Simulation summary

* gaseous Zr(MeCp)2(OMe), name: methoxobis(methylcyclopentadienyl)zirconium: G0W0@ωB97X-D3(BJ)//ωB97X-D3(BJ) (remark: not checked against measurements) ionization energy of occupied level 19, counted from the highest, degenerate levels grouped 21.2 eV, ionization energy of occupied level 20, counted from the highest, degenerate levels grouped 21.2 eV, ionization energy of occupied level 21, counted from the highest, degenerate levels grouped 22.2 eV, ionization energy of occupied level 22, counted from the highest, degenerate levels grouped 23.7 eV, ionization energy of occupied level 23, counted from the highest, degenerate levels grouped 26.6 eV, ionization energy of occupied level 24, counted from the highest, degenerate levels grouped 29.1 eV
* O vacancy near the interface of SiO2 on polar Al0.25Ga0.75N surfaces, a-SiO2/Al0.25Ga0.75N(000-1) N-face, interface 2, 1.4 Å into the a-SiO2, site bonded to 2 Si: HSE06 hybrid DFT (remark: one site in one model; a metastable level; not converged with the cell's size; this method missed its lab check) E(+2/+1) − EV, with EV of Al0.25Ga0.75N 2.55 eV, (+2/+1) charge transition level below the CBM of Al0.25Ga0.75N 1.17 eV, +2/+1 trap level above the valence band edge of amorphous SiO2 3.41 eV, CTL (+2/+1) depth below the a-SiO2 CBM 4.06 eV
* IrCl(CO)3* → IrCl(CO)2* + CO* on the (110) face of IrAl, Al/Ir-terminated, with 7.8 H nm⁻² preadsorbed, simulation cell of 1.02 nm² in the surface plane: rev-vdW-DF2 (remark: the layer rearranges into a higher form than its reference, and a lower one may exist; further bonds break past the saddle) Ir-C bond length in the transition state (breaking bond) 2.80 Å, imaginary frequency of the transition state (magnitude, rigid slab) 46 1/cm, net charge on the adsorbate at the saddle point (Bader partitioning) -1.58 e, zero-point energy correction to the forward activation energy 0.00 eV
* amorphous In-Zn-O with In:Zn = 2:1, O atom (bonded to 2 In and 1 Zn; 3.10 Å from the defect) at interstitial H (charge +1; as a hydroxyl; nearest metals In at 2.6 Å, In at 2.7 Å, In at 3.0 Å, In at 3.1 Å and In at 3.1 Å): r2SCAN meta-GGA (remark: such values missed their lab check; a learned potential made the glass; includes a lasting rearrangement of the glass) ¹⁷O NMR quadrupolar coupling parameter C_Q 2.67 MHz, asymmetry parameter of the nuclear quadrupole interaction 0.89
* F-terminated β-Ga2O3(010) (11.6 F/nm²), top Ga atom (originally bonded to 3 F and 2 O) carrying 3 NH2 (the surface has 3 F fewer), lateral cell area of 1.37 nm²: r2SCAN+rVV10 (remark: a state may be metastable; the surface is metastable, as it has a lower form) Bader charge q of the gallium atom 1.87 e, total net charge on the ligands (Bader) -1.44 e, displacement of the Ga atom toward the vacuum 0.11 Å, bond length from the Ga atom to its nearest bonded surface atom 1.88 Å, number of remaining Ga–surface bonds 2
* InAlP2:Ge (P-4m2, 12.5% of In sites, [Ge] = 1.4×10²¹ cm⁻³), ordered alloy, neutral dopants in a periodic supercell, undoped r2SCAN lattice parameters, without SOC: r2SCAN meta-GGA (remark: not checked against measurements) calculated intrinsic band gap of the host material 1.920 eV
* (100) face of bare copper, ordered monolayer of the alkyne C8H6 (R-C≡CH → RCC* + ½ H2, R = phenyl): r2SCAN+rVV10 on rev-vdW-DF2 geometries (remark: not checked against measurements; a small difference, which magnifies errors) ΔE_rxn per additional molecule for a coverage change from 3.94 to 4.51 nm⁻² (exothermic if negative) -1.7 eV, ΔE_rxn per additional molecule for a coverage change from 4.51 to 5.26 nm⁻² (exothermic if negative) -0.5 eV
* elementary step CH3CH2I* → C2H5* + I* on the Ru(0001) surface precovered by 3.1 Me-amd nm⁻², 1.59 nm² cell, Me-amd: N,N'-dimethylacetamidinate: rev-vdW-DF2 C-I bond length in the transition state (breaking bond) 2.71 Å, imaginary frequency of the transition state (magnitude, rigid slab) 58 1/cm, net charge on the adsorbate at the saddle point (Bader partitioning) -0.25 e, zero-point energy correction to the forward activation energy -0.02 eV
* amorphous GeS2, reaction S-S + NH3 → S-NH2 + H-S of one molecule with one S-S bond, at one 2.06 Å bond picked as typical, with the attacked S bonded to 2 S, and the leaving S to 1 S and 1 Ge at an angle of 96° to the bond: r2SCAN+rVV10 (remark: a learned potential made the glass) zero-point contribution to the precursor-state energy (referenced to the gas-phase molecule and pristine glass) 0.08 eV, ΔE_ZPE at the TS (vs. free gas + empty glass) -0.03 eV, ΔZPE of reaction (vs. free molecule + bare glass) 0.03 eV
* amorphous In-Zn oxide (In:Zn = 1:1), Zn atom (bonded to 4 O; 3.44 Å from the defect) at interstitial H (charge -1; as a hydroxyl; nearest metals Zn at 2.5 Å, Zn at 2.6 Å, Zn at 2.7 Å, In at 2.9 Å and Zn at 3.2 Å): r2SCAN meta-GGA (remark: such values missed their lab check; a learned potential made the glass; it may ionize in a larger cell; metals trap two of the electrons, and in HSE06 such forms are almost never as stable as charge +1) C_Q(⁶⁷Zn) 14.0 MHz, asymmetry parameter of the nuclear quadrupole interaction 0.13
* a-InGaZnO (In:Ga:Zn = 10:1:1), O atom (bonded to 3 In; 1.79 Å from the defect) at interstitial H (charge +1; as a hydroxyl; nearest metals Zn at 2.5 Å, In at 2.8 Å, In at 2.9 Å, In at 3.0 Å and In at 3.0 Å): r2SCAN meta-GGA (remark: not checked against measurements; a learned potential made the glass; the structure isn't a minimum in HSE06; includes a lasting rearrangement of the glass; without the cell's charged background, about 0.2 eV higher per unit of positive charge; with the core hole its sign may differ) initial-state O 1s core-level binding energy shift relative to the O average in the defect-free film 0.03 eV, initial-state O 1s core-level shift (CLS) from the same atom's binding energy in the pristine structure 0.20 eV
* [Pt(C2HO4)(H2O)3]+ in aqueous media, square planar, singlet, ligand bound by 1 carboxyl O, protonated at carboxyl O; ligand, in any protonation state: oxalate: B3LYP-D4/C-PCM with no outer waters distance from the Pt center to the coordinated carboxyl oxygen 2.009 Å, min. Pt–water bond length 2.037 Å, longest Pt–O(aqua) distance 2.057 Å
* an O vacancy in amorphous In-Ti oxide (In:Ti = 5:1), mean over sites: HSE06 + transition-state theory with r2SCAN prefactors (remark: a learned potential made the glass; not checked against measurements) log10 of the vacancy hop rate (s⁻¹), lowest-barrier hop, charge state +2, 100 °C 5.5, log10 of the vacancy hop rate (s⁻¹), lowest-barrier hop, charge state +2, 250 °C 7.6
* aqueous reaction HF + C2H8O2Si2 (SMILES O[Si]1(O)C[SiH2]C1) → SiF(OH)2(CH2SiH2CH3), un-ionized molecules at 1 M in pure water, without explicit solvation: LC-ωPBE-D3(BJ)/SMD//B3LYP-D4 (remark: checked against only a few measurements; the continuum hydrates HF too weakly) ΔrG(25 °C) -188.6 kJ/mol
* Cl/4H-SiC(11-20) at 18.6 Cl per nm², starting from the bare surface, reaction 1/2 Cl2(g) → Cl(surface), lateral cell area of 1.07 nm²: rev-vdW-DF2//r2SCAN+rVV10 (remark: r2SCAN+rVV10 missed its lab check on metals; a rebuilt layer, which a real surface needn't reach) mean ΔE_rxn from zero up to this coverage -1.45 eV, mean reaction energy between 14.9 nm⁻² and this coverage -0.18 eV
* Fe(C11H18NS)(C5H5) in solid form, molecular solid with P21/c symmetry, 4-formula-unit primitive cell, idealized ordered version of a disordered crystal: rev-vdW-DF2 (remark: this method missed its lab check on differences between like compounds; this functional's sublimation energies depend on the pseudopotentials) static sublimation energy without vibrational contributions 120.0 kJ/mol, ΔH_sub(298 K) estimated as ΔE_static − 2RT 115.0 kJ/mol, intermolecular cohesive energy (molecules fixed in their crystal conformation) 124.3 kJ/mol, monomer relaxation energy E(optimized) − E(crystal geometry) -4.3 kJ/mol
* zircon-type HfSiO4, silicon-nitrogen pair (Si_Hf–N_O), charge -2, spin 1/2, about C1 symmetry, nucleus: Hf with 7 O at 2.12 to 2.29 Å and 1 N at 2.15 Å, 3.05 Å from the atom with the most spin: HSE06 hybrid DFT (remark: the isotropic part lacks core polarization) isotropic hyperfine coupling constant of ¹⁷⁷Hf 7.93 MHz, ¹⁷⁷Hf anisotropic hyperfine parameter b (A∥ = a + 2b) -0.24 MHz
* near-interface Ga dangling bond (three N neighbours) with an extra S, Si3N4 on polar-face GaN, 0.6 Å inside GaN from interface 1, Si3N4/GaN on the (0001) Ga face: HISS (remark: one site in one model; the defect moves or rebonds away from this site; the site was built around H, so may be tight; a lower structure may be missing; the passivant also bonds to other atoms; not checked against measurements) binding energy Eb referenced to an isolated S atom, positive for a bound state, with the defect charge unchanged at -1 3.52 eV, E_bind(S) (isolated-atom reference, exothermic positive, EF = E_CBM of GaN) 3.52 eV
* gas-phase ion-pair formation e⁻ + Mg(EtCp)(OH) → Mg(OH)⁺ + EtCp⁻ + e⁻: PBE0-D3(BJ)//ωB97X-D3(BJ) (remark: not checked against measurements) thermochemical reaction threshold ΔE(0 K) 9.24 eV
* o-Hf0.5Zr0.5O2(100) on a-SiO2, Hf atom (bonded to 2 F at 1.92 to 2.14 Å and 4 O at 1.95 to 2.25 Å; bonded to the added F; 0.9 Å into the orthorhombic Hf0.5Zr0.5O2 from the interface) at an O vacancy with added 2 F (charge 0; at the interface) in a stack: PBEsol ΔSCF on HSE06 geometries (remark: atoms' shifts narrowly missed their lab check; one small model of the interface; the alloy is an ordered stand-in; the frozen core made Hf's shifts 21% too large in test molecules) change in the same atom's Hf 4f binding energy on introducing the defect -0.06 eV, ΔEB^initial(Hf 4f) vs. the same atom without the defect -0.25 eV, final-state relaxation contribution to the Hf 4f BE shift vs. the same atom with no defect 0.19 eV
* 2H-WSe2 (P63/mmc) substitutionally doped with antimony to 3.2×10²⁰ cm⁻³ (1% of the selenium sites), layered crystal in bulk form, neutral dopant superlattice, r2SCAN+rVV10 cell parameters of the undoped host, SOC excluded: LAK on r2SCAN+rVV10 geometries (remark: the same calculation in HSE06 missed its lab check) calculated energy gap change of the dopant-free host with an equal number of holes in a homogeneous neutralizing background 0.001 eV
* amorphous In-Ga-O with In:Ga = 1:2, O atom (bonded to 3 Ga; 2.88 Å from the defect) at an O vacancy holding one H (charge -1; as H on metal; the missing O was bonded to 3 Ga; nearest metals Ga at 1.9 Å, Ga at 2.1 Å, Ga at 2.4 Å, Ga at 2.7 Å and Ga at 3.4 Å): r2SCAN meta-GGA (remark: not checked against measurements; a learned potential made the glass; it may ionize in a larger cell; metals trap two of the electrons, and in HSE06 such forms are almost never as stable as charge +1; without the cell's charged background, about 0.2 eV higher per unit of positive charge; with the core hole its sign may differ) initial-state O 1s core-level binding energy shift relative to the O average in the defect-free film 0.18 eV, initial-state O 1s core-level shift (CLS) from the same atom's binding energy in the pristine structure 0.30 eV
* gaseous ZnEt2(SMe2), name: (dimethyl sulfide)diethylzinc: binary-encounter-Bethe (BEB) theory on G0W0 levels//ωB97X-D3(BJ) (remark: not checked against measurements) total electron-impact ionization cross section Q_ion(10 eV) 0.551 Å², total electron-impact ionization cross section Q_ion(12 eV) 1.48 Å², total electron-impact ionization cross section Q_ion(15 eV) 4.28 Å², total electron-impact ionization cross section Q_ion(20 eV) 9.76 Å², total electron-impact ionization cross section Q_ion(30 eV) 17.6 Å², total electron-impact ionization cross section Q_ion(50 eV) 24.0 Å²
* α-AlF3(01-12) with one extra AlF3 formula unit, ligand transfer F* + B(CH3)3 → CH3* + BF(CH3)2, which hands CH3 to the added Al atom (originally bonded to 5 F), lateral cell area of 1.92 nm²: transition-state theory on r2SCAN+rVV10 (remark: this method missed its lab check on barriers; a higher saddle may lie on the way; the saddle covers only a later part of the step) log10 of the pseudo-first-order rate constant in s⁻¹ per free site, from the gas at 1 Torr and 150 °C -8.1, log10 of the pseudo-first-order rate constant in s⁻¹ per free site, from the gas at 1 Torr and 250 °C -6.3, log10 of the pseudo-first-order rate constant in s⁻¹ per free site, from the gas at 1 Torr and 350 °C -5.1, log10 of the first-order rate constant in s⁻¹ for reaction of the adsorbed reactant at 150 °C -3.5, log10 of the first-order rate constant in s⁻¹ for reaction of the adsorbed reactant at 250 °C -0.3, log10 of the first-order rate constant in s⁻¹ for reaction of the adsorbed reactant at 350 °C 1.9
* gas-phase ligand-exchange reaction ReF6 + SiH2Cl2 → ReClF5 + SiH2ClF: transition-state theory with Eckart tunneling on PW6B95-D3(BJ)//ωB97X-D3(BJ) (remark: not checked against measurements; strong spin-orbit coupling is left out) base-10 logarithm of the limiting high-pressure rate constant k∞ in cm³ molecule⁻¹ s⁻¹ at 100 °C -29.0, base-10 logarithm of the limiting high-pressure rate constant k∞ in cm³ molecule⁻¹ s⁻¹ at 200 °C -26.0, base-10 logarithm of the limiting high-pressure rate constant k∞ in cm³ molecule⁻¹ s⁻¹ at 300 °C -24.1, base-10 logarithm of the limiting high-pressure rate constant k∞ in cm³ molecule⁻¹ s⁻¹ at 400 °C -22.7
* aqueous oxalic acid attack on the Zn-O bond joining Zn(OH)(H2O)2 and OGa(OH)2(H2O) in a cluster model of an In/Ga/Zn/Sn oxide like IGZO or ITO, plus 3 explicit H2O, etchant conc. 1 M, route beginning with attachment of the incoming group to the metal: ωB97M-V/SMD//B3LYP-D4 (remark: this method missed its lab check; the metal has fewer neighbors than in many solids, so may react far more easily than its film; the metal may hold too few waters; ωB97M-V's barriers on metals are below measured ones; forms with a further bridge, which can be much lower, were left out) effective activation Gibbs energy at 25 °C (maximum rise above the lowest preceding minimum, reactants included) 30.9 kJ/mol, log₁₀(k_TST/s⁻¹) per bond (25 °C, [etchant] = 1 M) 7.4
* O2* on Rh(100): detailed balance with unit sticking on optB88-vdW//rev-vdW-DF2 (remark: the same calculation in rev-vdW-DF2 missed its lab check on binding energies) log₁₀ of the desorption rate coefficient in s⁻¹ at 200 °C -4.0, log₁₀ of the desorption rate coefficient in s⁻¹ at 300 °C -0.4, log₁₀ of the desorption rate coefficient in s⁻¹ at 400 °C 2.0
* initially clean InP(110) with 8.2 adsorbed HCl molecules per nm², lateral cell area of 1.47 nm²: HSE06//r2SCAN+rVV10 (remark: a rebuilt layer, which a real surface needn't reach; r2SCAN+rVV10 missed its lab check on level shifts) vacuum level shift relative to the unmodified surface, referenced to the electrostatic potential deep in the slab 0.23 eV
* clean Ge(001)-(2×1) apart from the reaction site, reaction SiHCl2* → SiHCl* + Cl* (decomposition of an adsorbed fragment; the group's Cl moves to a surface Ge atom that is three or more bonds from its site, and its Si atom bonds to a surface Ge atom that is two bonds from its site) at the two atoms of one dimer (Ge-SiHCl2 and Ge-H), 2.56 nm² slab cell: transition-state theory on rev-vdW-DF2//r2SCAN+rVV10 (remark: r2SCAN+rVV10 missed its lab check on barriers; a state with two lone dangling bonds may have a lower, spin-polarized form; the reference surface relaxed to a lower form) log10 of the rate constant in s⁻¹ at 300 °C 3.7, log10 of the rate constant in s⁻¹ at 400 °C 5.1, log10 of the rate constant in s⁻¹ at 500 °C 6.1
* InGaZnO4 [P2/m], zinc-hafnium pair (Zn_Ga–Hf_In), Ga and Zn ordered in rows, charge +1, spin 1/2, on the In site with 6 O at a mean 2.19 Å, about Cs symmetry, nucleus: Hf with 7 O at 2.08 to 2.33 Å, part of the defect, 6.18 Å from the atom with the most spin: HSE06 hybrid DFT (remark: the isotropic part lacks core polarization) ¹⁷⁷Hf A-tensor eigenvalue of smallest magnitude -0.11 MHz, hafnium-177 hyperfine interaction tensor eigenvalue with the middle absolute value -0.18 MHz, ¹⁷⁷Hf HFC principal value Aii (greatest in magnitude) -0.18 MHz
* a-InGaZnO (In:Ga:Zn = 3:2:1), Zn atom (bonded to 4 O; 2.84 Å from the defect) at an O vacancy holding two H (charge +2; as one H on metal and a hydroxyl; the missing O was bonded to 2 In and 1 Ga; nearest metals In at 2.0 Å, In at 2.1 Å, Ga at 2.8 Å, Ga at 3.0 Å and Ga at 3.4 Å): r2SCAN meta-GGA (remark: such values missed their lab check; a learned potential made the glass; the sign means little, as η is near 1) C_Q(⁶⁷Zn) 22.4 MHz, asymmetry parameter of the nuclear quadrupole interaction 0.91
* amorphous Ga-Zn-O with Ga:Zn = 1:1, O atom (bonded to 1 Ga and 2 Zn at 1.79 to 2.06 Å), quenched structure 5, no defects: LAK on r2SCAN geometries (remark: such values missed their lab check; a learned potential made the glass) ¹⁷O NMR quadrupolar coupling parameter C_Q -4.31 MHz